Calculated properties

At the TASK level, C_O + F near the interface of amorphous SiO2 on amorphous InGaZnO4 (within non-crystalline InGaZnO4, 1.7 Å from interface no. 1) (remark: one site in one model; a metastable level in HSE06; includes a wider rearrangement of the stack; the same calculation in HSE06 missed its lab check) shows a transition level above valence band of amorphous InGaZnO4 (+2/+1) of 1.29 eV.
According to DFT-r2SCAN, oxygen vacancy with incorporated nitrogen near the interface between amorphous Al2O3 and the amorphous InGaZnO4 beneath it (within non-crystalline InGaZnO4, 2.5 Å from interface no. 2) (remark: one site in one model; the glass itself may hold the carrier; the defect moves or rebonds away from this site; includes a wider rearrangement of the stack; an unsure charge correction; the same calculation in HSE06 missed its lab check) has a transition level above valence band of amorphous InGaZnO4 (+4/-1) of 1.15 eV.